DFT results

a single layer of SnS-type SnSe (at +2% biaxial strain, uniform polarization reversal at fixed lattice, s is the path length over all atoms) was studied in r²SCAN+rVV10 (remark: not checked against measurements), where its energy relative to the start at s = 0.14 Å equals 16.7 meV per 4-atom cell, its energy relative to the start at s = 0.31 Å equals 67.5 meV per 4-atom cell, its energy relative to the start at s = 0.51 Å equals 96.0 meV per 4-atom cell, its energy relative to the start at s = 0.63 Å equals 91.0 meV per 4-atom cell and its energy relative to the start at s = 0.8 Å equals 80.8 meV per 4-atom cell.
an SnS-type monolayer of SnS (at -2% strain along the zigzag axis with the other axis held, uniform polarization reversal at fixed lattice, s is the path length over all atoms) was studied in r²SCAN+rVV10 (remark: not checked against measurements), where its energy relative to the start at s = 0.14 Å equals 22.1 meV per 4-atom cell, its energy relative to the start at s = 0.26 Å equals 65.2 meV per 4-atom cell, its energy relative to the start at s = 0.41 Å equals 95.1 meV per 4-atom cell, its energy relative to the start at s = 0.55 Å equals 82.0 meV per 4-atom cell and its energy relative to the start at s = 0.71 Å equals 71.5 meV per 4-atom cell.